Computed values

Q: What does PET-OMat-S (machine-learned potential) give for the Au-Ni-Bi compound Au6NiBi in P4/mmm (same cell size and shape as Pd6NiBi)?
A: The elastic constant C44 is 46.98 GPa, the Poisson's ratio (Hill) is 0.448, the longitudinal wave velocity of the polycrystalline aggregate is 3.923 km s⁻¹, the isotropic aggregate V_S is 1.202 km s⁻¹ and the Debye temperature derived from elastic moduli is 161.8 K.

Task: estimate the MACE-MPA-0 (machine-learned potential) result for barium praseodymium ruthenium oxide (Ba2PrRuO6) in P4/mmm.
Answer: elastic constant C44 45.46 GPa, Poisson's ratio (Hill) 0.282, longitudinal wave velocity of the polycrystalline aggregate 5.571 km s⁻¹, isotropic aggregate V_S 3.067 km s⁻¹ and Debye temperature derived from elastic moduli 400.9 K